| formula | space group | theory | remark | E_f [eV atom⁻¹] |
|---|---|---|---|---|
| VFe2Ga | Fm-3m, No. 225 | MS2 | - | -0.42 |
| LiCaBN2 | I-4m2, No. 119 | PET-MAD-S 1.6 (machine-learned potential) | - | -1.14 |
| Y2RuAl | P4/mmm | OFR2 | - | -0.41 |
| NaAlSbH | P6_3mc, No. 186 | LDA | doubtful: it includes the strain energy of another functional's geometry | -0.31 |
| Li2Ga2Se3Te | C2, No. 5 | PET-MAD-S 1.6 (machine-learned potential) | - | -0.98 |
| PdPtSi | F-43m, No. 216 | HSE06 | - | -0.82 |
| CsRbSn2F6 | Amm2, No. 38 | r²SCAN | - | -2.69 |
| Ag2Al2SO3 | Pc, No. 7 | GGA-PBEsol | - | -1.61 |
| TiMo3 | Cmcm, No. 63 | HSE06 | doubtful: it includes the strain energy of another functional's geometry | -0.07 |
| SrAuO2 | C2/m, No. 12 | LDA | - | -1.75 |
| Fe3Ge | Pm-3n, No. 223 | r2SCAN+rVV10 | doubtful: it includes the strain energy of another functional's geometry | -0.09 |
| Li2MgGeSe2S2 | C2, No. 5 | PET-OMat-S+D3(BJ) (machine-learned potential) | - | -1.03 |
| VMn2Al | Fm-3m, No. 225 | AM05 | doubtful | -0.32 |
| AgHg2I5 | P1, No. 1 | r²SCAN | - | -0.47 |
| CaIr2Al3 | P4/mmm, No. 123 | LDA | - | -0.70 |
| Hg3Mg4Se7 | R3, No. 146 | PET-OMat-S (machine-learned potential) | - | -0.79 |
| BiInS3 | P2_1/m, No. 11 | r2SCAN+rVV10 | doubtful: it includes the strain energy of another functional's geometry | -0.64 |
| TaInF6 | Fm-3m | WC | - | -2.87 |
| Ti3Ni | Pm-3n, No. 223 | LDA | - | -0.24 |
| Ge3Pb5 | P-43m | GGA-PBEsol | - | 0.31 |
| CaLaAsSe | R3m | rev-vdW-DF2 | doubtful: it includes the strain energy of another functional's geometry | -1.78 |
| Sc2GeSe4 | R-3m, No. 166 | LDA | - | -0.65 |
| Be4CdTe5 | I-4m2, No. 119 | HSE06 | - | -0.48 |
| Mg3Al3Sb3SO2 | Cm | r2SCAN+D3(BJ) | doubtful: the cell's symmetry or starting geometry may have kept it from a lower structure | -1.11 |
| RaSrBiAsO6 | R3, No. 146 | GGA-PBEsol | - | -1.97 |
| Ti8ZnCd | Cmmm, No. 65 | r2SCAN+SOC | - | -0.03 |
| Cd2Si2PSb2As | C2, No. 5 | GGA-PBEsol | - | 0.00 |
| TaAgAl | P4/nmm | GGA-PBEsol | - | -0.08 |
| CsKRb2Te2 | P-3m1, No. 164 | LDA | - | -1.02 |
| Bi2In2SO5 | P1, No. 1 | r2SCAN+D3(BJ) | doubtful: it includes the strain energy of another functional's geometry | -1.33 |
| HfTi3Sn2C6 | P3m1 | r²SCAN | - | 0.00 |
| Ba2SbNbO6 | C2/m | MACE-MPA-0+D3(BJ) (machine-learned potential) | - | -2.64 |